When Sn on Bi's site in LaBiCu2O2Se2 [P4mm] is calculated with r2SCAN with HSE06 band edges, the trap level Et − Ev (0/-) is 0.01 eV and the trap depth Ec − Et (0/-) is 1.00 eV.
We ran DFT-HSE06 on the (311) surface of Lu2ZnO4 [C2/m] (ending in ZnO (out of ZnO4) over 3 O (out of ZnO4) and 2 Lu, from the bulk band edges) and found that its ionisation energy is 6.75 eV.